Calculated properties

When Co2FeSi [No. 225] is calculated with r²SCAN, the volume is 11 Å³ per atom.
We ran DD-r2SCANH on Ni2GeO4 [Fd-3m] (at 2.5 GPa) and found that its largest spin moment on one atom is 1.715 μB and its median energy of the optical transitions is 10.37 eV. Measurements on Ni2GeO4 (cubic, Fd-3m) at ambient pressure find an ordered moment of 2.2 μB (for Ni, 4.2 K).